Calculated properties

B3LYP gives O7 Tb2 Ti2 (C2/m, #12) (remark: 4f moments left out) a magnetic moment of 0.0 μB per atom.
HSE06 predicts that Ba1 Cu3 Nb1 O5 (P-1, #2) has a magnetic moment of 0.0 μB per atom.
r²SCAN+U predicts that MgTi2O4 (Imm2) has a magnetic moment of 0.0 μB per atom.
r2SCAN gives Ga1 La1 Mg2 O5 (I4/mcm, #140) a magnetic moment of 0.0 μB per atom.
r²SCAN+U predicts that SrCu2O3 (Cmmm) has a magnetic moment of 0.0 μB per atom.
r2SCAN gives Ba4 O12 Ru3 (R-3m, #166) (remark: the magnetic order is undecided) a magnetic moment of 0.1 μB per atom.
r2SCAN gives CaNiSnN2 (P4/nmm) a magnetic moment of 0.0 μB per atom.
HSEsol predicts that Cu1 Ga1 Mn1 O4 Zn1 (I-4, #82) (remark: the magnetic order is undecided) has a magnetic moment of 0.6 μB per atom.